4H-carborundum, vacancy–phosphorus defect pair (V_C–P_Si), 4H polytype, charge +2, spin 1/2, on the quasi-cubic site of C and the quasi-cubic site of Si, about C3v symmetry, nucleus: C with 4 Si at 1.87 to 1.89 Å, 4.34 Å from the atom with the most spin, mean of 6 alike | r²SCAN on HSE06 geometries (remark: in a test radical the isotropic part was over 25% off the all-electron value) | isotropic ¹³C hyperfine coupling a: 3.29 MHz | axial ¹³C hyperfine coupling b (A∥ = a + 2b): 0.73 MHz